Computed values

DFT-r2SCAN run on thortveitite-type cobalt(II) pyrophosphate, point defect Zn_{Co}, on 1 of 6 sublattice sites finished: substitution energy = -1.21 eV
MEAM (force field) run on Fe₂CoNi₃(100) (Cmmm), 3.5 Å thick film finished: surface energy = 2.08 J m⁻²
HISS run on Sc₆Al₂N (Fm3̄m), point defect V_{Sc}⁰, cell size N_atoms = 36 finished: density of states within about 0.4 eV of the Fermi energy = 0.656 states/eV per atom
DFT-PBEsol run on Ti₂Co₃IrPt₂ (C2/m) finished: bulk modulus B0 = 184 GPa
HSE12s+SOC run on tellurium (Te) (Pm3̄m), (311)-oriented surface, 10.5 Å thick film (remark: doubtful: it includes the strain energy of another functional's geometry) finished: surface energy = 0.13 J m⁻²
HSE12 run on Li₂CaAg₂P₂(101̄1) (R3̄m), 3.6 Å thick film (remark: doubtful: this k-mesh is coarse for a metal) finished: CBM depth below vacuum = 2.54 eV
DFT-PBEsol run on Sc₂CrC₂ (C2/m) (remark: without LO-TO splitting) finished: highest phonon wavenumber at q = 0 (without LO–TO splitting) = 744 cm^-1
optPBE-vdW run on YNi₂Zn₄(001) (P4₂/mnm), 4.0 Å thick film finished: density of states within about 0.2 eV of the Fermi energy = 0.625 states/eV per atom
r2SCAN+SOC run on La₂GaTe(112̄0) (R3̄m), 10.8 Å thick film finished: work function = 2.62 eV
BLYP run on BaSr₃Pd(100) (I4mm), 12.1 Å thick film (remark: doubtful: it includes the strain energy of another functional's geometry) finished: surface energy = 0.39 J m⁻²
r2SCAN+rVV10 run on Ti₂Ag (I4/mmm), point defect Pt_{Ti}, on 1 of 18 sublattice sites finished: substitution energy = -0.93 eV
DFT-r2SCAN run on CoPd3Ni3 (R3m), (11-20) surface, 3.9 Å film finished: work function = 4.51 eV
DFT-PBEsol run on chalcopyrite magnesium silicon diphosphide, point defect Ta_{Mg}, on 1 of 10 sublattice sites finished: substitution energy = 2.93 eV
TASK run on marrite (AgPbAsS₃), (001)-oriented surface, 10.9 Å thick film finished: CBM depth below vacuum = 3.02 eV
AM05 run on ordered Cs₁.₅KLi₀.₅Bi (R3̄m) (remark: doubtful) finished: harmonic mean of the directional hole effective masses = 1.541 m₀
DFT-HSE06 run on PbSn₅Te₆ (C2/m) (remark: doubtful) finished: harmonic mean of the directional hole effective masses = 0.052 m₀
DFT-PBEsol run on Ca₂SF₂(112̄0) (P3̄m1), 9.7 Å thick film finished: ionisation energy = 4.63 eV
DFT (LDA) run on rhenium(III) iodide (ReI₃) (P2₁/m), point defect Mo_{Re} (7-fold site), on 1 of 6 sublattice sites finished: calculated max. energy gap near EF = 0.686 eV, calculated energy gap between occupied and unoccupied states = 0.058 eV
r2SCAN+rVV10 run on VCu₅Al₂ (Pmmm), point defect Al_{Cu}⁰ (next to 8 Cu), 32-atom host supercell, chemical potentials taken from the elemental phases finished: defect formation enthalpy ΔHf = -0.21 eV
DFT-HSE06 run on Ga₄GeSb₂Te (I4̄2m) finished: calculated smallest valence-to-conduction band gap at the same k-point = 0.774 eV
TM run on W₂Cr₂CN₃ (P6̄m2), point defect V_{C}⁰, cell size N_atoms = 32 finished: density of states within about 0.4 eV of the Fermi energy = 0.534 states/eV per atom
DFT-r2SCAN run on LiCa₄B₃N₆ (Im3̄m), point defect Si_{B}, on 1 of 6 sublattice sites finished: total magnetic moment per cell = 1 μB, largest local spin magnetic moment μ_spin = 0.158 μB
MS-PBEl run on Sc₂AsTe (R3̄m), point defect Cl_{Te}, on 1 of 7 sublattice sites finished: density of states within about 0.4 eV of the Fermi energy = 0.449 states/eV per atom
DFT-r2SCAN run on Sc4In2AlN7 (C2/m), Ti substituting for Sc (site 2 of 2), 1 in 8 finished: substitution energy = 1.08 eV